Calculated properties

D03 Fe3Al, (110) slab, 4.1 Å thick layer
functional: PBE
magnetic moment: 1.73 μB/atom

3R-MoS2 (R3m)
functional: LDA (VWN)
calculated smallest direct gap: 1.769 eV

Cd2SeTe (P4/nmm), (100) slab, 6.3 Å thick layer
functional: r2SCAN
mean distance to the nearest neighbour: 2.733 Å
distance between the film's outermost nuclei: 4.421 Å
shortest distance between two atoms: 2.606 Å

WGeSi (I4mm), (110) slab, 9.2 Å thick layer
functional: LDA
density of states within about 0.2 eV of the Fermi level: 0.598 states/eV per atom

Al2PAs (Pmn21), (100) slab, 7.9 Å thick layer
functional: rSCAN
ionization potential: 5.90 eV

Li2BrCl (Imma), I substituting for Br (site 1 of 2), 1 in 8
functional: r2SCAN+D3(BJ)
remark: doubtful: it includes the strain energy of another functional's geometry
substitution energy: 0.98 eV

MgZrO3 (R3c), (11-20) slab, 8.0 Å thick layer
functional: PBE
ionization potential: 6.56 eV

Cd3S2Se (Imm2)
functional: Stillinger-Weber (force field)
volume: 25.8 Å³/atom

TiNbC (P3m1), (11-20) slab, 4.6 Å thick layer
functional: PBEsol
work function: 3.52 eV

TiAsCl (P3m1), neutral Ti vacancy, referenced to the elemental phases, 27 atoms per supercell, biaxial ε_∥ = +1% in (0001)
functional: SevenNet-l3i5 (machine-learned potential)
remark: doubtful: it includes the strain energy of another functional's geometry
formation energy: 2.25 eV

MoPt (P-6m2), neutral Pt on the Mo site, in-plane strain: -1% biaxial, plane: (0001), cell size: 36 atoms, μ_Pt at the Pt-rich limit
functional: PBEsol
formation energy: -0.54 eV

ZrTi4N5 (C2/m)
functional: PBEsol
density of states within about 0.4 eV of the Fermi level: 0.405 states/eV per atom

MgZn2S3 (R3m), (11-20) slab, 3.8 Å thick layer
functional: r2SCAN+rVV10
ionization potential: 6.69 eV

rock-salt CdS (Fm-3m), (110) surface, 17.2 Å film
functional: HSE06
ionization potential: 5.55 eV
measured: CdS (phase not stated): ionisation energy 6.7 eV (single crystal, (110) face, 1x1 surface)

orthorhombic PtSi (Pnma), (100) slab, 8.4 Å thick layer
functional: PET-OMAD-S (machine-learned potential)
surface energy: 1.66 J/m2

ZrO2 (P42/nmc), (100) slab, 8.9 Å thick layer
functional: PBEsol
surface energy: 1.53 J/m2
measured: ZrO2 (tetragonal, P42/nmc): mean surface energy 0.9 J/m² (powder, nanostructure, surface enthalpy, nanocrystalline, area from XRD crystallite size, oxide melt solution calorimetry)

SnGe2Si5 (R3m), neutral Sn vacancy, 32-atom cell
functional: r2SCAN
remark: doubtful: the moment doesn't fit the electron count, so bands are partly filled on this k-mesh
net spin moment of the cell: 1.026 μB
largest spin moment on one atom: 0.141 μB

Ag8O3F (P-3m1)
functional: PBEsol
volume: 13.8 Å³/atom

CoAl (R-3m), (10-10) slab, 6.2 Å thick layer
functional: PBEsol
density of states within about 0.2 eV of the Fermi level: 0.991 states/eV per atom
spin polarisation near the Fermi level: -30.43 %
largest spin moment on one atom: 1.005 μB

HfZrGe2O8 (I-4), neutral O interstitial, 24-atom cell
functional: r2SCAN
largest shift of a host atom: 0.896 Å

InPbI3 (Cmcm)
functional: PET-OMAD-S (machine-learned potential)
shear modulus (Hill average): 5.70 GPa
Young's modulus (Hill average): 15.55 GPa
highest zone-centre vibration of the computed cell: 101.5 cm⁻¹
Poisson's ratio (Hill average): 0.363
longitudinal speed of sound in a polycrystal: 2.109 km/s
transverse speed of sound in a polycrystal: 0.978 km/s

Al2O3 (R-3), Ge-for-Al substitution (site 2 of 3), 6.25% Ge substitution
functional: LDA (VWN)
net spin moment of the cell: 0.990 μB
largest spin moment on one atom: 0.324 μB

InGaAlN3 (Imm2), neutral In vacancy, 30-atom cell, from the pure elements
functional: PW91
remark: doubtful: it includes the strain energy of another functional's geometry
formation energy: 5.29 eV

AlB2-type YB2 (P6/mmm)
functional: r2SCAN
density of states within about 0.4 eV of the Fermi level: 0.288 states/eV per atom